Computed values

formula; space group; case; theory; remark; result
RhCuAg7; Imm2; -; MACE-MPA-0 (machine-learned potential); -; cell volume per atom 16.9 A^3/atom
MnPt5P; P4/mmm; neutral interstitial P (P_i), 28-atom cell, from the pure elements; GGA-PBEsol; -; E_form 1.87 eV
ordered W0.5Mo0.5S1.5Se0.5; -; two-dimensional structure; HSE; doubtful; EA 4.07 eV
CaMgAu5; I-4m2; -; HSE12s; -; cell volume per atom 19.7 A^3/atom
HfCoSn; P-62c; neutral Co-on-Hf antisite (CoHf), 36-atom cell, from the pure elements; GGA-PBEsol; -; E_form 2.87 eV
Hf4TaN4; I4/m; (001) slab, 6.8 Å film; SCAN+rVV10; -; work function φ 3.18 eV
Ca2IrPt3Si4; P-4m2; neutral N interstitial defect (N_i), 30-atom cell; r²SCAN+SOC; -; DOS within ~0.4 eV of E_F 0.339 states/eV per atom
GeSSe; Pccm; -; rVV10; -; ΔE_f -0.26 eV per atom
Ti5Mo3C2N2; C2; neutral Ti monovacancy (VTi) (site 1 of 4), 36-atom cell, from the pure elements; BEEF-vdW; doubtful: it includes the strain energy of another functional's geometry; E_form 3.00 eV
Ca3Zn2Cd2; Immm; -; r²SCAN; -; ΔE_f -0.30 eV per atom
CuGa2AsTe2; I-4m2; (100) surface, 10.4 Å film; HSE; -; VBM depth below vacuum 4.42 eV
IrCuAl2; Cmme; Pb substituting for Ir, 1 in 8; rMS-RPBEl; -; DOS within ~0.4 eV of E_F 0.277 states/eV per atom